Calculated properties

crystal, symmetry, system, method, remark, result
amorphous InZnO_x (In/Zn = 1/5), -, "In atom (bonded to 6 O; 3.49 Å from the defect) at an O vacancy holding one H (charge -1; as H on metal; the missing O was bonded to 4 Zn; nearest metals Zn at 1.8 Å, Zn at 1.9 Å, Zn at 2.4 Å, Zn at 2.6 Å and Zn at 3.2 Å)", HSE06 on r2SCAN geometries, "such values missed their lab check, which had only other elements; a learned potential made the glass; it may ionize in a larger cell; metals trap two of the electrons, and in HSE06 such forms are almost never as stable as charge +1", ¹¹⁵In quadrupole coupling C_Q (eQV_zz/h) -242 MHz
Si, -, "Ga interstitial defect, charge +1, atom: Ga with 10 Si at 2.49 to 2.78 Å, part of the defect", PBEsol ΔSCF on r2SCAN geometries, "such values missed their lab check, which had only other elements; one k-point can split like atoms by about 0.3 eV", Ga 2p binding energy minus that of gallium substituting for silicon in charge state -1 1.58 eV
product complex of the gas-phase reaction Si(OCH3)3(CH2CH2CH3) + Si(OH)2(OSiH3)2 → Si(OCH3)2(CH2CH2CH3)(OSi(OH)(OSiH3)2) + CH3OH, -, singlet; second reactant: a molecular model of a geminal silanol; surface modeled: silica, PW6B95-D3(BJ)//ωB97X-D3(BJ), not checked against measurements, relative enthalpy ΔH at 298 K (isolated reactants taken as zero) -73.9 kJ/mol
gas-phase reaction AlH2(dmap) → AlH(CH3N(CH2)CH2CH(CH3)O) + H2, -, dmap: 1-dimethylamino-2-propoxide, r2SCAN+rVV10//PBE0-D3(BJ), the same calculation in ωB97M-V missed its lab check, enthalpy change for the reaction at 298 K 115.3 kJ/mol
the gas-phase ion-pair formation e⁻ + SiHCl2I → SiHCl2⁺ + I⁻ + e⁻, -, -, r2SCAN-D4//ωB97X-D3(BJ), not checked against measurements, 0 K thermochemical limit for the reaction 7.96 eV
single Mo adatom at a close-packed step of Cu(100), -, -, transition-state theory on RPBE with r2SCAN+rVV10's prefactor, "the same calculation in r2SCAN+rVV10 missed its lab check on barriers; the adatom is metastable, as it's lower once it enters or rearranges the surface", Γ_hop per path for step descent at 25 °C 0.17 s⁻¹; Γ_hop per path for step descent at 100 °C 80 s⁻¹; Γ_hop per path for step descent at 250 °C 89000 s⁻¹; Γ_hop per path for step descent at 400 °C 4.3e+06 s⁻¹
crystalline silicon (Fd-3m) doped to 1.5×10²¹ cm⁻³ with substitutional tellurium (3.12 atomic percent), -, "periodic array of neutral dopants, at the undoped r2SCAN lattice, no spin-orbit coupling", HSE06 on r2SCAN geometries, not checked against measurements, "change in energy on doping of the lowest level arising from the conduction band edge splitting -0.396 eV; unfolded spectral weight of the lowest component of the split conduction band minimum 72 %; ΔEC on doping, 2nd-lowest sublevel of the split edge 0.165 eV; fraction of conduction-band-edge spectral weight in the second lowest of the split levels 23 %"
gaseous RuH(CO)3⁺, -, "singlet, cation of: tricarbonylhydridoruthenium", ωB97X-D3(BJ), -, Ru–H distance 1.530 Å; minimum center–ligand bond length r(Ru–C) 1.847 Å; max. central atom-ligand distance d(Ru-C) 1.998 Å; min ∠C-Ru-C 90 degrees; largest C–Ru–C bond angle 172 degrees; smallest ∠(C–Ru–H) 85 degrees
GaN, -, "pair made of a H interstitial defect and As substituting for N, charge +1, Cs symmetry", PBEsol at r2SCAN's lattice, -, "bond length r(H–N) at the defect centre (72-site cell, one-point Brillouin-zone sampling) 1.051 Å"
a free-standing (100) film of 8 cation layers cut from tetragonal (P42/nmc) ZrO2, -, "indexed on a 3.6 × 3.6 × 5.2 Å cell, with 3 × (O replaced by NH) on each face per 37 Å² cell", HSE06 on r2SCAN+rVV10 geometries, not checked against measurements; it may have no barrier to the lower form; sensitive to the arrangement of H; only metastable; the k-mesh can miss a band edge, electron affinity from the bulk band edge for the surface with the higher vacuum level 0.60 eV; electron affinity measured from the bulk EC to the lower of the two surface vacuum levels 0.53 eV
Al3Sc, "Pm-3m, no. 221", "free-standing (111) slab, 0.24 nm thick,, 1 atomic layer, 300 K, current along [1-21]", RPBE on rescaled r2SCAN geometries, not checked against measurements, ballistic conductance per unit width 2.40 G₀/nm; Sharvin conductance per unit cross section GSh/A 0.780 ×10¹⁵ S/m²; conductance per unit cross section relative to bulk in the ballistic limit 1.40; σ/σ_bulk in the constant relaxation time approximation with τ = τ_bulk 0.930
"initially bare Ru(0001), after adsorbing 4.0 F per nm²", -, "reaction HF(g) → F(surface) + 1/2 H2(g), 0.76 nm² cell", r2SCAN+rVV10, this method missed its lab check, average reaction energy from zero to this coverage -0.54 eV
non-crystalline SiCN hydrogenated to 21 at.% H (cell formula Si46N32C26H28), -, "one Kr atom, at one cell's lowest site, centred 2.36 Å from the nearest atom of the undisturbed glass, closest contact Kr to H 2.42 Å", PBE0-D3(BJ) on r2SCAN+rVV10 geometries, not checked against measurements; the glass is a bond-switching model; bonds of the glass change; counted from a lower form of the glass, energy of solution from the gas phase (negative if energetically favourable) -0.31 eV
the aqueous cleavage of the Si-O bond of Si(C2H5)(OH)2-OSiH3 (a cluster model of a low-k film or a silane's monolayer) by water (helped by H3PO4), -, "3 further explicit waters, etchant at 1 mol/L, associative path", B3LYP-D4/C-PCM, this method missed its lab check, ΔG(lower → upper point) at T = 25 °C using the barrier-determining pair from ωB97M-V 103.9 kJ/mol
InGaZnO4, "P2/m, no. 10", "W substituting for Ga, with its cations ordered, in its lowest form at each charge", hybrid DFT (HSE06), not checked against measurements, (3+/2+) charge transition level above the VBM 2.23 eV; rate of change with pressure of ET − EV for the (+3/+2) level -34 meV/GPa; rate of change with pressure of EC − ET for the (+3/+2) level 57 meV/GPa
amorphous InZnO_x (In/Zn = 1/3), -, "O atom (bonded to 1 In and 3 Zn; 2.46 Å from the defect) at an O vacancy holding two H (charge +2; as one H on metal and a hydroxyl; the missing O was bonded to 3 In and 1 Zn; nearest metals Zn at 2.1 Å, In at 2.1 Å, In at 2.2 Å, In at 2.7 Å and Zn at 2.8 Å)", DFT (r2SCAN), "not checked against measurements; a learned potential made the glass; without the cell's charged background, about 0.2 eV higher per unit of positive charge; with the core hole its sign may differ", "initial-state contribution to the O 1s binding energy shift from the average over O atoms in the defect-free film 0.57 eV; initial-state contribution to the O 1s binding energy shift, referenced to the same atom with no defect present 0.42 eV"